Computed values

Compound	Symmetry	Functional	Result
monoclinic AuCl5Ga	C2/c	r2SCAN+rVV10	lightness in the CIE L*a*b* color space 39; redness (a*) 13; yellowness (b*) 7; metric chroma C*ab 15
cubic CuMg3O4	Pm-3m	DFT-r2SCAN	Pugh's ratio B/G 1.59; speed of longitudinal sound waves 8.47 km s⁻¹; S-wave velocity VS 4.95 km s⁻¹; average speed of sound 5.49 km s⁻¹; Debye characteristic temperature 779 K; minimum phonon thermal conductivity 2.3 W/m-K